Simulation summary

a single Mo adatom on Ru(0001) with a quarter monolayer of S by transition-state theory on PBEsol (remark: not checked against measurements; the added element's arrangement is assumed; the prefactor is assumed, and may be tenfold off) → k_hop per path along the easiest direction (T = 25 °C) 0.0077 s⁻¹, k_hop per path along the easiest direction (T = 100 °C) 9.5 s⁻¹, k_hop per path along the easiest direction (T = 250 °C) 35000 s⁻¹, k_hop per path along the easiest direction (T = 400 °C) 3.5e+06 s⁻¹
individual Si atom on the (100) surface of Cu by transition-state theory on PBEsol with r2SCAN+rVV10's prefactor (remark: the same calculation in r2SCAN+rVV10 missed its lab check on barriers) → k_hop per path along the easiest direction (T = 25 °C) 0.00074 s⁻¹, k_hop per path along the easiest direction (T = 100 °C) 1.2 s⁻¹, k_hop per path along the easiest direction (T = 250 °C) 5600 s⁻¹, k_hop per path along the easiest direction (T = 400 °C) 600000 s⁻¹
Ru monomer on a monolayer of Nb strained pseudomorphically to W(110) by transition-state theory on r2SCAN+rVV10 (remark: not checked against measurements; the added element's arrangement is assumed) → k_hop per path along the easiest direction (T = 25 °C) 130 s⁻¹, k_hop per path along the easiest direction (T = 100 °C) 14000 s⁻¹, k_hop per path along the easiest direction (T = 250 °C) 3e+06 s⁻¹, k_hop per path along the easiest direction (T = 400 °C) 5.9e+07 s⁻¹
a single Ge adatom on Mo(110) by transition-state theory on r2SCAN+rVV10 (remark: this method missed its lab check on barriers) → k_hop per path along the easiest direction (T = 25 °C) 18 s⁻¹, k_hop per path along the easiest direction (T = 100 °C) 3200 s⁻¹, k_hop per path along the easiest direction (T = 250 °C) 1.2e+06 s⁻¹, k_hop per path along the easiest direction (T = 400 °C) 3.2e+07 s⁻¹
individual Fe atom on the (0001) surface of Co by transition-state theory on r2SCAN+rVV10 with RPBE's prefactor (remark: this method missed its lab check on barriers; only a scale, as the barrier is under 3 kT) → k_hop per path along the easiest direction (T = 250 °C) 2.2e+11 s⁻¹, k_hop per path along the easiest direction (T = 400 °C) 3.8e+11 s⁻¹
a single Rh adatom on Rh(111) with Ag in a quarter of its top layer by transition-state theory on RPBE with PBEsol's prefactor (remark: not checked against measurements; functionals disagree on its spin; the added element's arrangement is assumed) → k_hop per path along the easiest direction (T = 25 °C) 0.0012 s⁻¹, k_hop per path along the easiest direction (T = 100 °C) 1.4 s⁻¹, k_hop per path along the easiest direction (T = 250 °C) 4400 s⁻¹, k_hop per path along the easiest direction (T = 400 °C) 380000 s⁻¹